Simulation summary

| compound | space group | case | theory | result | expt. |
|---|---|---|---|---|---|
| Ag4Co3IrTe8 | R-3m, no. 166 | (0001) plane strained biaxially by -1% | PBEsol | density of states within about 0.4 eV of the Fermi level 0.446 states/eV per atom; energy relative to the unstrained cell 1.600 meV/atom; mean in-plane stress, positive in tension -1.012 GPa | - |
| tellurium | P3121, no. 152 | - | LDA | theoretical smallest direct gap 0.462 eV | band gap = 0.32 eV (hexagonal, electrical conductivity) |